DFT results

- inverse trirutile Mn2O6Te [#136]: MACE-MPA-0 (machine-learned potential) cell volume per atom 11.6 A^3/atom
- MgMnO2 [#166]: SCAN (remark: not the ground state; doubtful: it includes the strain energy of another functional's geometry) formation energy -2.45 eV per atom